We ran PBE0@PBE on the (1 1 0) face of Pb3S2Se in I4/mmm, tetragonal (11.9 Å film) and found that its theoretical band gap is 2.17 eV.

We ran DFT-LDA on the (11-20) surface of NbTaC in P3m1 (4.7 Å film) and found that its theoretical band gap is 0.00 eV.